Task: estimate the PBE0-D3(BJ) result for gaseous Hdmap (Hdmap: 1-dimethylamino-2-propanol).
Answer: d_min(C-H) 1.090 Å, maximum carbon–hydrogen bond distance 1.10 Å, shortest carbon-carbon distance 1.510 Å, d_max(C-C) 1.52 Å, d_C-O 1.41 Å and d_O-H 0.97 Å

Q: What does PBE0-D3(BJ) give for gaseous CH3NHCH2CH2N(CH3)CH3?
A: The d_min(C-H) is 1.090 Å, the maximum carbon–hydrogen bond distance is 1.10 Å, the d_min(C-N) is 1.440 Å, the maximum carbon–nitrogen bond distance is 1.45 Å, the d_N-H is 1.01 Å and the C-C distance is 1.52 Å.